DFT results

## copper silicide Cu$_{2}$Si (Cmcm)
PET-MAD-S 1.6 (machine-learned potential) results
remark: without LO-TO splitting
highest Γ-point phonon frequency: 295 cm⁻¹